1. Pb3CdTe4 (Pmmm), +2% equibiaxial strain in (001): PBEsol volume per atom 32.7 Å^3/atom
2. Pt5AlGa (P4/mmm): HSE06 volume per atom 15.5 Å^3/atom
3. SrCu2Sn2 (C2/m), uniaxial [001] strain of +1%: HSE06 volume per atom 22.8 Å^3/atom
4. In2GaAlP4 (I-4): PET-OMat-S+D3(BJ) (machine-learned potential) volume per atom 22.7 Å^3/atom
5. MnFe3 (Pm-3m): OFR2 volume per atom 12.2 Å^3/atom
6. Rb2NaCaF6 (Fm-3m), at p = 12 GPa: AM05 volume per atom 14.4 Å^3/atom
7. LaRu (P63/mmc): MACE-MPA-0 (machine-learned potential) volume per atom 25.7 Å^3/atom
8. MgHg2Zn2Te5 (R3m): LDA volume per atom 30.3 Å^3/atom